Simulation summary

compound  space group  system  method  remark  surface energy [J/m2]  measured
HfGeO4  Cmmm  (100) surface, 9.7 Å thick  vdW-DF2  doubtful: it includes the strain energy of another functional's geometry  0.93  -
β-Si3N4  -  (0001) surface, 7.3 Å thick  PBE  doubtful: it includes the strain energy of another functional's geometry  2.70  Si3N4 (phase not stated): mean surface energy = 1.8 J/m² (clean powder)
CuSr2O3  Immm  (100) surface, 5.3 Å thick  PBE  -  1.48  -
tetragonal ZrO2  -  (100) surface, 7.1 Å thick  rigid-ion Morse (force field)  doubtful: this method may have relaxed the cell to another structure than the given one  2.43  ZrO2 (tetragonal, P42/nmc): mean surface energy = 0.9 J/m² (nanostructure, surface enthalpy, nanocrystalline samples, area from XRD crystallite size, oxide melt solution calorimetry)
GaIn2P3  Imm2  (100) surface, 6.0 Å thick  PET-OMat-S (machine-learned potential)  -  0.65  -
full-Heusler GaZrCo2  -  (110) surface, 6.3 Å thick  CHGNet 0.3.0 (machine-learned potential)  -  1.19  -
AlB2-type HfB2  P6/mmm  (11-20) surface, 4.7 Å thick  LDA  doubtful: it includes the strain energy of another functional's geometry  4.03  -
Na2CdSnS4  I-42m  (001) surface, 6.6 Å film  PBE  doubtful: it includes the strain energy of another functional's geometry  0.55  -
monoclinic HfO2  P21/c  (001) surface, 10.6 Å film  PBE  -  1.31  -
MoTaN2  P3m1  (11-20) surface, 9.2 Å thick  PET-OMAD-S (machine-learned potential)  -  1.30  -
Zn5S4Te  I-4m2  (100) surface, 5.9 Å film  PBEsol  -  0.48  -
zinc-blende GaAs  F-43m  (110) surface, 4.0 Å film  r2SCAN  -  0.57  surface energy = 0.86 J/m² (zinc-blende, (110) face)